DFT results

the ZrCuSi2 (1 0 0) surface (P4/nmm) (t_film = 7.4 Å) was studied in GGA-PBEsol (remark: doubtful), where its electronic DOS in a window of about ±0.2 eV centered on the Fermi energy equals 0.553 states/eV per atom.
Within GGA-PBEsol, a (110) film of Cu (about 9 Å thick, with palladium in place of the outermost copper) (remark: doubtful) is found to have an electronic DOS in a window of about ±0.2 eV centered on the Fermi energy of 0.497 states/eV per atom.
the fluorite-type NiSi2 (1 1 0) surface (t_film = 5.8 Å) was studied in GGA-PBE (remark: doubtful), where its electronic DOS in a window of about ±0.2 eV centered on the Fermi energy equals 0.494 states/eV per atom.
Within DFT-LDA, the B27 TiSi (0 0 1) surface (t_film = 10.0 Å) is found to have an electronic DOS in a window of about ±0.2 eV centered on the Fermi energy of 0.885 states/eV per atom.
Within RPBE, the MoAs2 (1 0 0) surface (I4/mmm) (t_film = 5.0 Å) is found to have an electronic DOS in a window of about ±0.2 eV centered on the Fermi energy of 0.579 states/eV per atom.
Within DFT-LDA, the TiMoC (1 0 0) surface (I-4m2) (t_film = 4.2 Å) is found to have an electronic DOS in a window of about ±0.2 eV centered on the Fermi energy of 0.719 states/eV per atom.
HfOTe (P3m1) was studied in optB88-vdW, where its electronic DOS in a window of about ±0.2 eV centered on the Fermi energy equals 0.287 states/eV per atom and its mean carrier speed at the Fermi energy equals 3.270 10⁵ m/s.
Within AM05, a (101) film of CuO (about 8 Å thick, with S for the outermost O) (remark: doubtful: the cells may be in different spin or electronic states, so their differences needn't come from the stated change) is found to have an electronic DOS in a window of about ±0.2 eV centered on the Fermi energy of 0.501 states/eV per atom, a spin polarisation in the vicinity of the Fermi level of 4.46 % and a largest local magnetic moment (spin contribution) of 0.198 μ_B.
the Si2CGe (11-20) surface (R3m) (t_film = 5.3 Å) was studied in PBE+D3, where its electronic DOS in a window of about ±0.2 eV centered on the Fermi energy equals 0.486 states/eV per atom.
Within GGA-PBE, AgNiAl (I4mm) is found to have an electronic DOS in a window of about ±0.2 eV centered on the Fermi energy of 0.398 states/eV per atom and a mean carrier speed at the Fermi energy of 7.148 10⁵ m/s.
the ordered W0.5Mo0.5Si2 (1 1 0) surface (P4/mmm) (t_film = 9.0 Å) was studied in DFT-LDA, where its electronic DOS in a window of about ±0.2 eV centered on the Fermi energy equals 0.444 states/eV per atom.
the Li2Sn5 (1 0 0) surface (P4/mbm) (t_film = 15.3 Å) was studied in GGA-PBEsol, where its electronic DOS in a window of about ±0.2 eV centered on the Fermi energy equals 0.419 states/eV per atom.
the C54-TiSi2 (0 0 1) surface (t_film = 10.7 Å) was studied in DFT-LDA, where its electronic DOS in a window of about ±0.2 eV centered on the Fermi energy equals 0.538 states/eV per atom.
Within GGA-PBE, the Ca3GaAl2Sb (1 0 0) surface (Imm2) (t_film = 4.3 Å) is found to have an electronic DOS in a window of about ±0.2 eV centered on the Fermi energy of 0.714 states/eV per atom.
Within GGA-PBEsol, the Ta2VC3 (0 1 0) surface (C2/c) (t_film = 9.3 Å) is found to have an electronic DOS in a window of about ±0.2 eV centered on the Fermi energy of 0.427 states/eV per atom.
MnZnS2 (P4/mmm) was studied in DFT-LDA, where its electronic DOS in a window of about ±0.2 eV centered on the Fermi energy equals 0.418 states/eV per atom, its mean carrier speed at the Fermi energy equals 5.501 10⁵ m/s, its spin polarisation in the vicinity of the Fermi level equals -28.58 %, its Hill-averaged shear modulus GH equals 52.32 GPa, its Young's modulus (Voigt–Reuss–Hill average) equals 131.3 GPa and its elastic stiffness constant C11 equals 161.3 GPa.
The (010) surface of TiNbGe2 (Cmmm) (4.7 Å film) was studied in GGA-PBEsol, where its electronic DOS in a window of about ±0.2 eV centered on the Fermi energy equals 0.700 states/eV per atom.
the TiW2 (1 0 0) surface (Fmmm) (t_film = 7.8 Å) was studied in GGA-PBEsol, where its electronic DOS in a window of about ±0.2 eV centered on the Fermi energy equals 0.967 states/eV per atom.
CoRu (Cmcm) was studied in DFT-LDA, where its electronic DOS in a window of about ±0.2 eV centered on the Fermi energy equals 1.267 states/eV per atom and its mean carrier speed at the Fermi energy equals 2.575 10⁵ m/s.
Within r²SCAN, the (100) surface of MnP-type PtGe (Pnma) (11.5 Å film) is found to have an electronic DOS in a window of about ±0.2 eV centered on the Fermi energy of 0.319 states/eV per atom.
NaZnSb (P4/nmm) was studied in GGA-PBE, where its electronic DOS in a window of about ±0.2 eV centered on the Fermi energy equals 0.110 states/eV per atom.
the FeB-type ZrGe (0 1 0) surface (t_film = 5.9 Å) was studied in GGA-PBE, where its electronic DOS in a window of about ±0.2 eV centered on the Fermi energy equals 0.394 states/eV per atom.
A sheet of CoSe (P4/nmm) (1 layer) was studied in DFT-LDA (remark: doubtful: the average over energy may be far from the value at the Fermi level itself, and can even change the other way), where its electronic DOS in a window of about ±0.2 eV centered on the Fermi energy equals 1.141 states/eV per atom.
Within revPBE, TiNiSi (P4/nmm) is found to have an electronic DOS in a window of about ±0.2 eV centered on the Fermi energy of 0.537 states/eV per atom.